Simulation summary

formula; space group; case; functional; magnetic moment per atom [Bohr magnetons per atom]
CoNiO₂; R3̄m; under biaxial strain of -2.4% in the (0001) plane; DFT (PBE); 0.25
NaMnSn₃O₈; Cm; -; DFT (r2SCAN); 0.31
Na₃MnNi₂O₆; C2/m; -; DFT (r2SCAN); 0.00
Co₄NiAl₅; P4/m; under biaxial strain of -2.4% in the (001) plane; DFT (PBEsol); 0.05